- zinc-blende AlP, interstitial B, 1×10²⁰ cm⁻³ of defects in the +1 charge state, neglecting phonon-carrier scattering: r²SCAN + T-matrix and Boltzmann transport (remark: this method missed its lab check on dopants that give free carriers; the defect's scattering is probably a little low) reduction in lattice thermal conductivity at 300 K 55 %, defect contribution to the thermal resistivity at 300 K 12 m K/kW
- TaB2 (P6/mmm), Ga migration by the vacancy mechanism, on Ta's site, paired with a vacancy of Ta: RPBE on r²SCAN geometries (remark: not checked against measurements) solute–vacancy binding energy (positive = attractive) 0.21 eV
- a free-standing (100) film of 6 cation layers cut from polar orthorhombic (Pca21) HfO2, polar axis c, 1×2 cell, bare, doped with 1 Al for Hf and 1 F for O per 51 Å² cell, dopants in the outermost cation layer: r²SCAN+rVV10 (remark: not checked against measurements) shortest interatomic distance between Al and F 3.38 Å, bond-vector change averaged over bonds far from the dopants 0.02 Å
- Si0.5Ge0.5(100), with OH on each dimer's Si and H on its Ge, on alternate sides of the row, reaction O-H* + TiCl4 → O-TiCl3* + HCl (first ligand exchange), 1.22 nm² simulation cell: transition-state theory on rev-vdW-DF2//r²SCAN+rVV10 (remark: r2SCAN+rVV10 missed its lab check on barriers; one random arrangement of the alloy) base-10 logarithm of the rate constant (s⁻¹) at 400 °C, with the adsorbed state as the initial state 10.3
- Si, substitutional In dopant adjacent to a substitutional Pt dopant, charge 0, spin 1/2, about Cs symmetry, nucleus: Si with 4 Si at 2.35 to 2.36 Å, 3.76 Å from the atom with the most spin, mean of 2 alike: r²SCAN on HSE06 geometries integrated spin magnetization in the atom's Voronoi volume 0.027 electrons
- 4H-SiC, native C interstitial adjacent to interstitial O, 4H polytype, charge -1, Cs symmetry, local vibrational mode: the highest of 5 found about its light atoms, mainly a stretch of C-C: PBEsol at r²SCAN's lattice wave number within the harmonic approximation 1384 cm-1
- amorphous phase of In-Ga-Zn-O with 1:2:1 cation stoichiometry, O atom (bonded to 1 In, 1 Ga and 1 Zn at 1.86 to 2.14 Å), no defects, quench #5: LAK on r²SCAN geometries (remark: such values missed their lab check; a learned potential made the glass) ¹⁷O quadrupolar coupling constant C_Q 2.60 MHz
- Rh (Fm-3m, no. 225), random substitution of rhodium by niobium, defect-to-lattice-site ratio 2.9:100: DFT-PBEsol volumetric mass density 12.6 g cm⁻³, (V − V_perfect)/V_perfect at equal number of lattice sites (uncertainty ≥ 0.5 pp) 0.9 %